{"formula": "TaVAl2", "sg": "P4/mmm", "xc": "r²SCAN", "density of states at the Fermi energy [per eV per atom]": 0.39}
{"formula": "ZrNp₃Rb₃S₈", "sg": "R3̄m", "xc": "r2SCAN+rVV10", "Rb 4p orbital occupancy per atom": 6.0, "band center ε_4p − E_VBM of occupied Rb states [eV]": -11.96, "Np 6d orbital occupancy per atom": 1.9, "Np 5f orbital occupancy per atom": 4.2, "band center ε_5f − E_VBM of occupied Np states [eV]": -0.79, "Zr 4d orbital occupancy per atom": 2.5}
{"formula": "ordered Ba₀.₅Ca₀.₅Te", "sg": "I4₁/amd", "xc": "r2SCAN shifted to the HSE06 gap + spin-orbit coupling", "ordinary refractive index at 589 nm": 2.60, "n (E ∥ c, λ = 589 nm)": 2.61}
{"formula": "Pa₂TlNa₃Te₆", "sg": "C2/m", "xc": "r2SCAN+rVV10", "net magnetic moment μ [μ_B/atom]": 0.0}
{"formula": "MoNaH₂F₈", "sg": "Cccm", "xc": "r2SCAN+U shifted to the HSE06 gap", "theoretical E_onset − E_g [eV]": 3.01, "threshold energy for direct absorption of 10 per micrometer [eV]": 5.58, "direct contribution to the absorption coefficient at 589 nm [per μm]": 0.00, "ideal PCE at 0.5 μm absorber thickness (direct transitions only) [%]": 0.4}
{"formula": "Sr₂VO₉P₂", "sg": "Cc", "xc": "HSE06", "largest sphere-integrated V moment magnitude [Bohr magnetons]": 0.74}
{"formula": "BaKSbO₄", "sg": "I4mm", "xc": "r²SCAN", "Ba quadrupolar coupling constant C_Q (absolute value) [MHz]": 29.4, "max. NQR freq. (Ba) [MHz]": 14.7, "zz component of the Sb electric-field-gradient tensor in its principal axis system [×10²¹ V/m²]": -23.2, "quadrupole asymmetry parameter for antimony": 0.00, "Sb quadrupolar coupling constant C_Q (absolute value) [MHz]": 305, "max. NQR freq. (Sb) [MHz]": 91.4}
{"formula": "Pd₉CoTi₂", "sg": "P4/mmm", "xc": "r²SCAN", "net magnetic moment μ [μ_B/atom]": 0.0}
{"formula": "MnOF", "sg": "Pm", "xc": "HSE06", "largest sphere-integrated Mn moment magnitude [Bohr magnetons]": 3.60, "largest sphere-integrated O moment magnitude [Bohr magnetons]": 0.17}
{"formula": "Ga₂PdMg", "sg": "Cmcm", "xc": "r²SCAN", "perceptual lightness L*": 81, "CIELAB a*": 6, "CIELAB b*": 2, "chroma C*": 6}
{"formula": "RhMg₁₁Y", "sg": "C2/m", "xc": "r²SCAN", "V/N [A^3/atom]": 22}
{"formula": "TiS₂", "sg": "R3̄m", "xc": "r2SCAN+rVV10", "elastic modulus c11 [GPa]": 149, "elastic modulus c12 [GPa]": 31.3, "elastic modulus c13 [GPa]": 9.7, "elastic modulus c33 [GPa]": 39.1, "elastic modulus c44 [GPa]": 3.8, "elastic modulus c14 [GPa]": -0.9}